First-principles data

Formula, Space group, Theory, Result
α-Mg3Sb2, -, DD-r²SCANH with spin-orbit coupling, excess of the least direct gap over the band gap by DD-r2SCANH 1.25 eV
tetragonal GeRuSr, P4/nmm, r²SCAN+rVV10, shear modulus 36 GPa; Young's modulus 88 GPa